Calculated properties

Formula & Space group & System & Theory & Remark & Result \\
\hline
Ba3FeUS6 & R-3c & at 300 K & r2SCAN+rVV10 & - & κ$_L$ 1.6 W/(m K); phonon thermal conductivity of the isotopically pure crystal 1.6 W/(m K); lattice thermal conductivity of a polycrystal with 100 nm grains 1.1 W/(m K); phonon thermal diffusivity D$_{ph}$ 1.0 mm²/s; C$_V$ per unit volume 1.53 MJ/(m³ K); mode-heat-capacity-weighted average anharmonic linewidth as a percentage of frequency 3.4 \\
RbUO$_2$(NO$_3$)$_3$ & R-3c & - & r²SCAN & - & average volume per atom 15.1 Å³ per atom \\
Tl$_2$U$_3$MoO$_{12}$ & C2/m & - & r2SCAN+U & - & E$_f$ -2.59 eV/atom \\
Ni$_2$V$_2$O$_7$ & C2/m & - & r2SCAN+U & - & maximum phonon wavenumber 1020 cm⁻¹; highest zone-centre LO frequency 1020 cm⁻¹; phonon band center 379 cm⁻¹; equivalent Debye temperature for the first phonon frequency moment 728 K; largest phonon DOS gap 121 cm⁻¹; zero-point vibrational energy (ZPVE) 70.6 meV per atom \\
ScZr$_2$N$_3$ & Immm & - & r²SCAN & - & plasma frequency ω$_p$ 6.9 eV; RMS Fermi speed 0.93 ×10⁶ m/s; electronic density of states N(E$_F$) for both spin directions 0.25 per eV per atom; electron-phonon coupling strength 0.53; transport electron-phonon coupling constant 0.66; phonon energy at 50% of the integrated transport EPC strength λ$_{tr}$ 34 meV \\
TiGeF$_6$ & Fm-3m & - & r2SCAN+U & - & E$_f$ -3.01 eV/atom \\
RbZnBe$_3$F$_9$ & P-6c2 & - & r²SCAN & - & average volume per atom 13.3 Å³ per atom \\
WOBr$_4$ & I4 & - & r2SCAN+rVV10 & without LO-TO splitting & maximum zone-center phonon frequency (no LO-TO splitting) 734 cm⁻¹ \\
BiCuOTe & P4/nmm & - & HSE06 with spin–orbit coupling & - & S (undoped, 300 K) -62 uV/K; S (undoped, 600 K) -52 uV/K; S (undoped, 900 K) -44 uV/K \\
baddeleyite-type TiO2 & P21/c & at 600 K & r²SCAN & - & κ$_L$ 5.0 W/(m K); phonon thermal conductivity of the isotopically pure crystal 5.0 W/(m K); lattice thermal conductivity of a polycrystal with 100 nm grains 4.6 W/(m K); phonon thermal diffusivity D$_{ph}$ 1.3 mm²/s; C$_V$ per unit volume 3.90 MJ/(m³ K); mode-heat-capacity-weighted average anharmonic linewidth as a percentage of frequency 4.2 \\
Sc3RuPt2Ga3 & P-62m & - & PBEsol with spin–orbit coupling & - & plasma frequency along the a axis 2.9 eV; c-axis plasma frequency 2.4 eV \\
SrCr$_2$F$_6$ & C2/m & - & r2SCAN+U and HSE06 & - & low-frequency dielectric constant 6.5 \\
KNaMnO$_2$ & Cccm & - & r2SCAN+U & - & rms vibrational amplitude of K in the a direction at 298 K 0.127 Å; K rms displacement from equilibrium along b, ⟨u_b²⟩^(1/2), at 298 K 0.181 Å; √⟨u_c²⟩ of K at 298 K 0.158 Å; rms vibrational amplitude of Na in the a direction at 298 K 0.121 Å; Na rms displacement from equilibrium along b, ⟨u_b²⟩^(1/2), at 298 K 0.123 Å; √⟨u_c²⟩ of Na at 298 K 0.125 Å \\
YNbN$_2$ & P6$_3$/mmc & n-type carriers & HSE06 with spin–orbit coupling & - & Seebeck coefficient S at T = 600 K and doping concentration 1e+18 cm⁻³ -167 uV/K; Seebeck coefficient S at T = 600 K and doping concentration 1e+19 cm⁻³ -351 uV/K; Seebeck coefficient S at T = 600 K and doping concentration 1e+20 cm⁻³ -177 uV/K; Seebeck coefficient S at T = 600 K and doping concentration 1e+21 cm⁻³ -68 uV/K \\
SrGaF$_5$ & C2/c & - & r²SCAN & without LO-TO splitting & maximum zone-center phonon frequency (no LO-TO splitting) 600 cm⁻¹ \\
PbSe$_2$ & I4/mcm & - & HSE06 with spin–orbit coupling & - & S (undoped, 300 K) -43 uV/K; S (undoped, 600 K) -50 uV/K; S (undoped, 900 K) -46 uV/K \\